| Formula | System | Functional | Remark | Transition level above valence band of Ge (+1/0) [eV] | Transition level below conduction band of Ge (+1/0) [eV] | Transition level above valence band of amorphous GeO2 (+1/0) [eV] | Transition level below conduction band of amorphous GeO2 (+1/0) [eV] |
|---|---|---|---|---|---|---|---|
| germanium dangling bond backed by three germanium atoms near the interface between nitrided GeO2 and (001) germanium | Ge side of interface 1, d = 0.9 Å | DFT-HSE06 | one site in one model; one charge is only metastable; this method failed its lab check on Si and SiC | -0.44 | 1.10 | 3.07 | 2.12 |